With DFT-r2SCAN, we obtain for monoclinic V3NaO6 (No. 14) a G of 82 GPa and an E-modulus of 209 GPa.

With DFT-r2SCAN, we obtain for rhombohedral Ru2Sr7O12 (No. 155) a G of 52 GPa and an E-modulus of 134 GPa.

Calculations on orthorhombic AuTh5SiAs3 (No. 44) with r²SCAN+rVV10 yield a G of 46 GPa and an E-modulus of 120 GPa.

With r²SCAN+rVV10, we obtain for tetragonal Zn2Cu18O15 (No. 82) a G of 21 GPa and an E-modulus of 60 GPa.

With DFT-r2SCAN, we obtain for orthorhombic NiHfH3 (No. 63) a G of 76 GPa and an E-modulus of 198 GPa.

With DFT-r2SCAN, we obtain for YAu2O4 (C2/c) a G of 54 GPa and an E-modulus of 146 GPa.

With DFT-r2SCAN, we obtain for trigonal ordered Zr0.5Ti1.5C (No. 164) a G of 52 GPa and an E-modulus of 138 GPa.

Calculations on orthorhombic W2ZrB4 (No. 71) with DFT-r2SCAN yield a G of 220 GPa and an E-modulus of 534 GPa.

Calculations on TiMoAl6 (P4/mmm) with DFT-r2SCAN yield a G of 105.9 GPa and an E-modulus of 251 GPa.

With DFT-r2SCAN, we obtain for Mn2RuO6 (P42/mnm) a G of 119 GPa and an E-modulus of 307 GPa.

Calculations on monoclinic RbSc3In3NO2F20 (No. 6) with DFT-r2SCAN yield a G of 29 GPa and an E-modulus of 71 GPa.

Calculations on tetragonal Co3FeLu4C4 (No. 131) with DFT-r2SCAN yield a G of 75 GPa and an E-modulus of 191 GPa.

With r²SCAN+rVV10, we obtain for tetragonal BeCu3Te4 (No. 121) a G of 14 GPa and an E-modulus of 38 GPa.

Calculations on trigonal Ni3Co3C (No. 162) with DFT-r2SCAN yield a G of 65 GPa and an E-modulus of 177 GPa.

With DFT-r2SCAN, we obtain for Co3NiAlSi3 (Pm) a G of 105 GPa and an E-modulus of 264 GPa.

Calculations on trigonal SnIn4Fe6MnO18 (No. 149) with r²SCAN+U yield a G of 74 GPa and an E-modulus of 197 GPa.

Calculations on Ti2S (Pnnm) with DFT-r2SCAN yield a G of 92 GPa and an E-modulus of 231 GPa.

Calculations on cubic Fe3GeH (No. 221) with DFT-r2SCAN yield a G of 70 GPa and an E-modulus of 181 GPa.

With r²SCAN+rVV10, we obtain for Ga2O3 (Cmc21) a G of 32 GPa and an E-modulus of 80 GPa. Experimentally, Ga2O3 (β, C2/m) has a shear modulus of 88 GPa (single crystal) and a Young's modulus of 261 GPa (single crystal, thin suspended crystal, nanomechanical resonator).

With DFT-r2SCAN, we obtain for trigonal BeFe3Si2 (No. 164) a G of 144.3 GPa and an E-modulus of 358 GPa.

Calculations on monoclinic FeF3 (iron(III) fluoride) (No. 5) with r²SCAN+U yield a G of 28 GPa and an E-modulus of 60 GPa.

Calculations on monoclinic SnMn6 (No. 12) with DFT-r2SCAN yield a G of 39 GPa and an E-modulus of 101 GPa.

Calculations on tetragonal Sn3Ca9O (No. 123) with DFT-r2SCAN yield a G of 37 GPa and an E-modulus of 84 GPa.

With DFT-r2SCAN, we obtain for triclinic Zn9CuO10 (No. 1) a G of 39 GPa and an E-modulus of 107 GPa.

With DFT-r2SCAN, we obtain for CsSrI3 (Pnma) a G of 6 GPa and an E-modulus of 15 GPa.

Calculations on monoclinic RuHfCa2O6 (No. 9) with DFT-r2SCAN yield a G of 89 GPa and an E-modulus of 228 GPa.

With DFT-r2SCAN, we obtain for monoclinic Ni3La7Ca2N9 (No. 12) a G of 54 GPa and an E-modulus of 140 GPa.

Calculations on orthorhombic PdNi4 (No. 71) with r²SCAN+rVV10 yield a G of 93 GPa and an E-modulus of 245 GPa.

With DFT-r2SCAN, we obtain for rhombohedral V2Ta4Sr5Ba2O21 (No. 155) a G of 78 GPa and an E-modulus of 198 GPa.

Calculations on PrCuO3 (Pnma) with r²SCAN+U yield a G of 76 GPa and an E-modulus of 197 GPa.

With DFT-r2SCAN, we obtain for orthorhombic ordered TiGe0.5Si1.5 (No. 59) a G of 106 GPa and an E-modulus of 249 GPa.

With DFT-r2SCAN, we obtain for Ba3SrZr2Re2O12 (Pn-3m) a G of 99 GPa and an E-modulus of 250 GPa.